Calculated properties

crystal & space group & case & functional & remark & result \\
\hline
ordered Mg$_{0.125}$Zn$_{0.875}$Se & F-43m, No. 216 & gallium substituting for magnesium ($\mathrm{Ga_{Mg}}$), ordered alloy, at the chemical-potential limit that minimizes the defect formation energy, μ_Ga = 0 eV and μ_Mg = -1.56 eV referenced to the elements & r2SCAN with HSE06 band edges & not checked against measurements & formation energy (charge +1, Fermi level at VBM) -1.44 eV; formation energy (charge -1, Fermi level at VBM) 3.83 eV; defect formation energy at mid-gap -0.19 eV \\
aminated monoclinic HfO2(001), with 3.8 bridging NH2 and 3.8 bridging OH per nm² & - & reaction N-H* + AlMe3 → N-AlMe2* + CH4 (first ligand exchange), 1.06 nm² supercell & r2SCAN+rVV10 & charges from the smooth valence density & effective Bader charge at the TS geometry of the N atom taking part in the reaction -1.50 e; effective Bader charge at the TS geometry of the H atom taking part in the reaction 0.28 e; effective Bader charge at the TS geometry of the Al atom taking part in the reaction 2.35 e; effective Bader charge at the TS geometry of the C atom taking part in the reaction -0.50 e \\
the reaction CH3NCH* → CH3N* + CH* on Co/Si-terminated CoSi2(110) & - & - & rev-vdW-DF2 & - & r(C···N) of the scissile bond in the transition structure 2.08 Å; modulus of the imaginary harmonic frequency of the transition structure on a rigid slab 324 1/cm; net Bader charge of the adsorbate at the transition state -1.98 e; ZPE difference between transition state and initial state -0.09 eV \\
NH$_3$/Rh(111) (methylcyclopentadienyl precoverage 1.9 nm⁻²) & - & surface cell area 1.57 nm² & rev-vdW-DF2 & this method missed its lab check on clean surfaces; the clean surface's cell may differ in width & adsorption energy relative to that on the clean surface (positive = destabilized) 0.26 eV \\
rock-salt ZrN & Fm-3m & Ag on Zr's site next to a vacancy of Zr, in the lowest form on its migration path & RPBE & a rival form or path lies close; not checked against measurements & minimum principal component of the elastic dipole tensor (positive = expansive) -4.6 eV; intermediate eigenvalue of the elastic dipole tensor (positive for lattice expansion) 1.1 eV; highest principal component of the elastic dipole tensor, P$_{max}$ (positive for expansion of the host) 1.1 eV \\
gas-phase silylation MoHCp(CO)3 + Si2H6 → Mo(SiH3)Cp(CO)3 + SiH4 & - & - & transition-state theory with Eckart tunneling on PW6B95-D3(BJ)//ωB97X-D3(BJ) & not checked against measurements & log10 of the high-pressure-limit rate constant (cm³ molecule⁻¹ s⁻¹) at 100 °C -49.9; log10 of the high-pressure-limit rate constant (cm³ molecule⁻¹ s⁻¹) at 200 °C -42.5; log10 of the high-pressure-limit rate constant (cm³ molecule⁻¹ s⁻¹) at 300 °C -37.7; log10 of the high-pressure-limit rate constant (cm³ molecule⁻¹ s⁻¹) at 400 °C -34.2 \\
H-covered Al$_{0.5}$Ga$_{0.5}$N(0001) & - & reaction H* + H* → H2(g) (recombinative desorption) at two neighbouring top atoms (Ga-H and Ga-H), 0.75 ML H (per top-layer atom), cell area 1.02 nm² & HSE06-D3(BJ)//r2SCAN+rVV10 & its k-points omit Γ, so the gap may be too wide; one random arrangement of the alloy & calculated energy gap of the unreacted thin slab including surface states 4.51 eV; slab HOMO energy vs. vacuum before reaction -8.21 eV; lowest unoccupied energy level of the starting slab with respect to vacuum -3.70 eV; calculated thin-slab E$_g$ at the TS including surface states 1.88 eV; calculated post-reaction bandgap of the thin slab with surface states included and any volatile product desorbed 1.98 eV; highest occupied level of the slab relative to the vacuum level after the reaction and removal of any gaseous product -5.88 eV \\
amorphous oxide of In and Ga in the atomic ratio 1:5 & - & O atom (bonded to 3 Ga; 2.83 Å from the defect) at interstitial H (charge -1; as a hydroxyl; nearest metals Ga at 2.2 Å, Ga at 2.3 Å, In at 2.7 Å, Ga at 3.3 Å and Ga at 3.6 Å) & r2SCAN & not checked against measurements; a learned potential made the glass; the structure isn't a minimum in HSE06; it may ionize in a larger cell; metals trap two of the electrons, and in HSE06 such forms are almost never as stable as charge +1; without the cell's charged background, about 0.2 eV higher per unit of positive charge; with the core hole its sign may differ & O 1s XPS binding energy shift (initial-state approximation) referenced to the mean of all O sites in the defect-free film -0.02 eV; O 1s BE shift (initial state only, same atom, defective minus pristine) -0.19 eV \\